| Compound | Space group | System | Theory | Remark | Result |
|---|---|---|---|---|---|
| LiCrSiO4 | Imma | - | r²SCAN+U | - | highest magnetic moment on any atom 2.42 Bohr magnetons; saturation magnetisation μ_0M_s 0.00 T; magnetic energy difference ΔE = E_other − EFM (lowest-energy other order) -15.8 meV per magnetic atom |
| Rb2Mg17Te18 | P-4m2 | - | r²SCAN+rVV10 | - | theoretical density 3.81 g/cm³; energy above the convex hull of competing phases 47 meV/atom; E_coh per atom 3.12 eV/atom; electronic DOS g(EF) 0.05 per eV per atom |
| MgNiTi4O10 | Pmma | - | HSE06 | - | highest magnetic moment on any atom 1.70 Bohr magnetons; saturation magnetisation μ_0M_s 0.00 T; magnetic energy difference ΔE = E_other − EFM (lowest-energy other order) -2 meV per magnetic atom |
| LaFe2AsN | Cmcm | - | r2SCAN | - | formation energy -0.80 eV/atom |
| RhPt6Ge(131) surface | Cmcm | - | r2SCAN | - | surface energy per unit area 1.75 J/m2 |
| Hg2Co12Si16O41Cl8 | Cm | - | r²SCAN+U+rVV10 | - | layer exfoliation energy 3.6 meV Å⁻² |
| SrBiGe(OH)Se3 | C2/m | - | r²SCAN+rVV10 | - | calculated minimum vertical gap of the isolated monolayer minus its band gap 0.19 eV; single-layer E_vac − E_VBM (E_vac − EF for a metal) 1.52 eV; vacuum potential step across an isolated monolayer 0.00 eV; calculated band gap increase from bulk to freestanding monolayer -0.23 eV; net magnetic moment per unit area of a freestanding monolayer 0 μB per nm² |
| Nd3Er4Pt3 | P63mc | - | r2SCAN | 4f moments left out | magnetization M 0.23 μB per atom |
| Ac2Pd2O7 | Fd-3m | - | r2SCAN | - | magnetization M 0.00 μB per atom |
| Ni14Pd2B(110) surface | I4/mmm | - | r2SCAN | - | surface energy per unit area 2.14 J/m2 |
| AlTi4Ge2AsO16 | Pmma | - | r²SCAN+rVV10 | - | bulk modulus 236 GPa |
| Co3ZnSn2 | P6/mmm | elements: metals | r2SCAN | - | formation energy E_f of the most favorable swap defect between two different elements -0.38 eV |
| Na6(BO4)(BO3) | P-1 | - | HSE06 | - | calculated E_gap 4.80 eV |
| MgZn2Be3S6 | Pna21 | - | HSE06 | - | calculated E_gap 4.77 eV |
| Cd4(SH)S3Cl | P21/m | - | HSE06 | - | calculated E_gap 2.60 eV |
| La4Gd12Al16O47 | Pm | - | r2SCAN | - | magnetization M 0.00 μB per atom |
| SrCaRh4 | P-3m1 | - | r2SCAN | - | theoretical density 8.18 g/cm³; energy above the convex hull of competing phases 11 meV/atom; E_coh per atom 4.62 eV/atom; electronic DOS g(EF) 0.67 per eV per atom |
| K2Na2TlHg2VS8 | P2 | - | r²SCAN+rVV10 | - | V/N 25.0 Å³/atom |
| Fe2W4O11Te2 | Cmmm | - | r2SCAN | - | magnetization M 0.00 μB per atom |
| Ba2GaSbO6(210) surface | Fm-3m | - | r2SCAN | - | surface energy per unit area 1.17 J/m2 |
| PbSe2O5 | C2/c | - | HSE06 | - | calculated E_gap 3.79 eV |
| Sr4GeTe2(130) surface | Cc | - | r²SCAN+rVV10 | may be polar | surface energy per unit area 0.68 J/m2 |
| Ge3I4Br2 | C2/m | - | r²SCAN+D4 | - | formation energy -0.38 eV/atom |
| La12AuNb3O28 | Pm | - | HSE06 | - | V/N 15.0 Å³/atom |